{"compound": "rhombohedral Cs₄BeP₂", "space_group": "R3̄m, rhombohedral", "method": "PBEsol", "elastic tensor component C13 [GPa]": 6.18, "elastic tensor component C33 [GPa]": 35.89, "elastic tensor component C44 [GPa]": 5.35, "Poisson's ratio νH in the Hill approximation": 0.296, "longitudinal wave velocity of the polycrystalline aggregate [km s⁻¹]": 2.613, "aggregate shear-wave velocity VS [km s⁻¹]": 1.406}
{"compound": "cubic K₂NaCoN₆O₁₂", "space_group": "Fm3̄, cubic", "system": "point defect Hᵢ[0], supercell size: 44 atoms", "method": "DD-r2SCANH", "calculated largest gap near EF [eV]": 4.566, "calculated gap between the highest occupied and lowest unoccupied levels [eV]": 4.566, "net magnetic moment of the simulation cell (spin only) [Bohr magnetons]": 1, "highest spin moment of any atom [Bohr magnetons]": 0.283}
{"compound": "CdHgO2", "space_group": "Pmmn", "method": "r2SCAN+D3(BJ)", "D_calc [g/cm3]": 10.45, "avg. NN distance rNN [Å]": 2.351, "lattice constant a [Å]": 3.395, "length of lattice vector b [Å]": 4.725, "lattice parameter c [Å]": 6.834, "mean Hg–neighbor distance (2 nearest neighbors) [Å]": 2.363}
{"compound": "hexagonal GdGa₂", "space_group": "P6/mmm, hexagonal", "system": "(101̄1) surface plane, slab thickness = 10.8 Å", "method": "r2SCAN", "net magnetization [Bohr magnetons per atom]": 2.40}
{"compound": "SrTi4O8", "space_group": "R-3m", "system": "Y substituting for Sr, 1 in 4", "method": "r2SCAN+SOC", "substitution energy E_sub [eV]": -0.01}
{"compound": "rhombohedral NaAg₂BiBr₆", "space_group": "R3, rhombohedral", "system": "point defect Pt_{Na}, 1 of 4 replaced", "method": "WC", "remark": "doubtful", "net magnetic moment of the simulation cell (spin only) [Bohr magnetons]": 0.249, "highest spin moment of any atom [Bohr magnetons]": 0.151}
{"compound": "BaPd2P4", "space_group": "I4/mmm", "system": "(100) surface, 10.2 Å film", "method": "PBEsol", "E_vac − EF [eV]": 4.35}
{"compound": "tetragonal Co₄Pt₅Ni₄", "space_group": "I4/m, tetragonal", "method": "r2SCAN", "net magnetization [Bohr magnetons per atom]": 1.02}
{"compound": "Zr5AlSn2", "space_group": "C2/c", "method": "r2SCAN", "DOS within ~0.4 eV of EF [states/eV per atom]": 0.893}
{"compound": "Ti3S4Se2", "space_group": "P3m1", "system": "neutral S vacancy (site 1 of 4), 36-atom cell, from the pure elements", "method": "rVV10", "formation enthalpy [eV]": 2.82}
{"compound": "orthorhombic Ti₃AlN", "space_group": "Cmcm, orthorhombic", "method": "r2SCAN+D3(BJ)", "V/N [Å^3/atom]": 13.6}
{"compound": "monoclinic AgSn₂InTe₄", "space_group": "P2/m, monoclinic", "method": "v2-sregTM", "DOS within ~0.4 eV of EF [states/eV per atom]": 0.367}
{"compound": "trigonal Ti₆Ta₂Mo", "space_group": "P3̄, trigonal", "system": "(112̄0) surface plane, slab thickness = 15.7 Å", "method": "r2SCAN", "E_vac − EF [eV]": 3.49}
{"compound": "monoclinic In₂Ga₃P₃As₂", "space_group": "Cm, monoclinic", "system": "point defect Cd_{Ga} (site 2 of 3), 1 of 9 replaced", "method": "HSE06", "remark": "doubtful", "substitution energy E_sub [eV]": 1.28}
{"compound": "monoclinic Rh₄Sn₃As", "space_group": "Pm, monoclinic", "system": "point defect Pd_{Rh} (next to 1 As, 2 Rh and 5 Sn), 1 of 16 replaced", "method": "PBEsol", "DOS within ~0.4 eV of EF [states/eV per atom]": 0.412}
{"compound": "Y2Ni2Te", "space_group": "P-6m2", "system": "(11-20) surface, 4.0 Å film", "method": "HSE03", "calculated energy gap [eV]": 0.00}